First-principles data

At the HSE06 level, W2Te3Se (P-1) shows a calculated E$_{gap}$ of 0.00 eV.

According to HSE06, Na$_{2}$CuAlP$_{2}$ (P$\bar{4}$m2, tetragonal) has a calculated E$_{gap}$ of 1.55 eV.

At the r2SCAN level, Ge2AsP3 (Pnma) shows a calculated E$_{gap}$ of 1.25 eV.

According to HSE06, CsLuI4 (I-4) has a calculated E$_{gap}$ of 4.57 eV.